First-principles data

r2SCAN-D4//ωB97X-D3(BJ) run on gas-phase dissociative ionization e⁻ + (SiMe2O)3 → C6H17O3Si3⁺ (SMILES [CH2][Si]1(C)O[Si](C)(C)O[Si](C)(C)O1) (rearranged) + H + 2 e⁻, parent molecule: hexamethylcyclotrisiloxane (remark: not checked against measurements) finished: 0 K thermochemical threshold energy = 10.39 eV